DFT results

HfNF (P4/mmm, #123)
functional: r2SCAN+rVV10
mass density: 8.97 g/cm^3
energy relative to the most stable decomposition products: 142 meV per atom
cohesive energy Ec: 6.88 eV atom⁻¹
DOS at the Fermi level: 0.01 per eV per atom

GaSi4H3Se (P2_1/m, #11)
functional: DFT-r2SCAN
mass density: 2.04 g/cm^3
energy relative to the most stable decomposition products: 48 meV per atom
cohesive energy Ec: 3.56 eV atom⁻¹

Hf5Ba4KN10 (P4/n, #85)
functional: DFT-r2SCAN
mass density: 7.51 g/cm^3
energy relative to the most stable decomposition products: 71 meV per atom
cohesive energy Ec: 5.88 eV atom⁻¹
DOS at the Fermi level: 0.36 per eV per atom

NbZrBaRbO6 (F-43m, #216)
functional: DFT (LDA)
mass density: 6.17 g/cm^3
energy relative to the most stable decomposition products: -1 meV per atom

AlZn7Cu16BiGe7S32 (Cm, #8)
functional: B3LYP
mass density: 4.17 g/cm^3

tetragonal strontium molybdate
functional: r2SCAN+U
mass density: 4.68 g/cm^3
energy relative to the most stable decomposition products: -251 meV per atom
lab value: density = 4.662 g/cm³ (scheelite)

In2Cu2O5 (Pna2_1, #33)
functional: r2SCAN+U+rVV10
mass density: 6.84 g/cm^3
energy relative to the most stable decomposition products: 10 meV per atom

Ru3B (P63/mcm), no spin
functional: DFT-r2SCAN
mass density: 10.65 g/cm^3
cohesive energy Ec: 6.20 eV atom⁻¹
DOS at the Fermi level: 0.667 per eV per atom

tantalum oxyphosphate (Pna2_1, #33)
functional: DFT-r2SCAN
mass density: 4.78 g/cm^3
cohesive energy Ec: 6.43 eV atom⁻¹

MgBeSi2N4 (I-4)
functional: DFT-r2SCAN
mass density: 3.19 g/cm^3
energy relative to the most stable decomposition products: 92 meV per atom
cohesive energy Ec: 5.54 eV atom⁻¹

BeHgS2 (I-42d, #122)
functional: DFT-r2SCAN
mass density: 5.92 g/cm^3
energy relative to the most stable decomposition products: 45 meV per atom
cohesive energy Ec: 3.23 eV atom⁻¹

Cu3AsSeS3 (Cm)
functional: DFT-r2SCAN
mass density: 4.84 g/cm^3
energy relative to the most stable decomposition products: 33 meV per atom
cohesive energy Ec: 3.50 eV atom⁻¹
DOS at the Fermi level: 0.09 per eV per atom

PbGe51 (R3)
functional: r2SCANh
mass density: 5.46 g/cm^3
energy relative to the most stable decomposition products: 16 meV per atom

guanajuatite (bismuth selenide)
functional: vdW-DF-cx
mass density: 7.91 g/cm^3
energy relative to the most stable decomposition products: 14 meV per atom
lab value: Bi2Se3 (R-3m): density = 7.7 g/cm³ (293 K)

Ti9GeO20 (I-4, #82)
functional: r2SCAN+U
mass density: 4.01 g/cm^3
energy relative to the most stable decomposition products: 10 meV per atom

Nb5In4NiO20 (P2/c, #13)
functional: DFT-r2SCAN
mass density: 6.10 g/cm^3
energy relative to the most stable decomposition products: 37 meV per atom
cohesive energy Ec: 5.84 eV atom⁻¹

SnCa4Te5 (P2_1/m, #11)
functional: DFT-r2SCAN
mass density: 4.33 g/cm^3
energy relative to the most stable decomposition products: 72 meV per atom
cohesive energy Ec: 3.81 eV atom⁻¹

CuBaSi (P6_3/mmc, #194)
functional: r2SCAN+rVV10
mass density: 5.12 g/cm^3
energy relative to the most stable decomposition products: 75 meV per atom
cohesive energy Ec: 4.03 eV atom⁻¹
DOS at the Fermi level: 0.67 per eV per atom

WHfC2 (P6_3/mmc, #194)
functional: DFT-r2SCAN
mass density: 14.35 g/cm^3
energy relative to the most stable decomposition products: 18 meV per atom
cohesive energy Ec: 8.00 eV atom⁻¹
DOS at the Fermi level: 0.03 per eV per atom

Ca4AgZn3 (Pmm2)
functional: DFT-r2SCAN
mass density: 3.65 g/cm^3
energy relative to the most stable decomposition products: 7 meV per atom
cohesive energy Ec: 2.22 eV atom⁻¹
DOS at the Fermi level: 0.69 per eV per atom

Pt5Mg3B2 (P4/mbm, #127)
functional: DFT-r2SCAN
mass density: 12.78 g/cm^3
cohesive energy Ec: 5.20 eV atom⁻¹
DOS at the Fermi level: 0.333 per eV per atom

Li3Cr2VO6 (C2/m)
functional: r2SCAN+U
mass density: 4.26 g/cm^3
energy relative to the most stable decomposition products: 6 meV per atom

GeNbSe (P4/nmm, #129)
functional: r2SCAN+rVV10
mass density: 7.04 g/cm^3
energy relative to the most stable decomposition products: 124 meV per atom
cohesive energy Ec: 5.10 eV atom⁻¹
DOS at the Fermi level: 0.45 per eV per atom

LaKTe2 (I4/mcm, #140)
functional: r2SCAN+rVV10
mass density: 5.04 g/cm^3
cohesive energy Ec: 4.04 eV atom⁻¹